First-principles data

Formula	Symmetry	Case	Theory	Remark	Thermoelectric power (TEP) at room temperature with doping of 1e+18 per cubic centimetre [μV K⁻¹]	Thermoelectric power (TEP) at room temperature with doping of 1e+19 per cubic centimetre [μV K⁻¹]	Thermoelectric power (TEP) at room temperature with doping of 1e+20 per cubic centimetre [μV K⁻¹]
Cu2HgSiSe2S2	C2, monoclinic	n-type carriers	r²SCAN+SOC	The undoped crystal's own electrons and holes change the coefficient by 10 μV/K or more up to 10¹⁸ per cm³ at 600 K and up to 10¹⁹ at 900 K, and the second set's often at heavier doping and lower temperature too. Those values hang on the gap, and on giving electrons and holes the same relaxation time. r2SCAN usually makes a gap too narrow. HSE06 gives these bands a gap of 1.19 eV	-234	-88	-47